Computed values

Formula	Space group	Theory	Calculated band gap [eV]
ZrSe	Cmcm	r2SCAN	0.00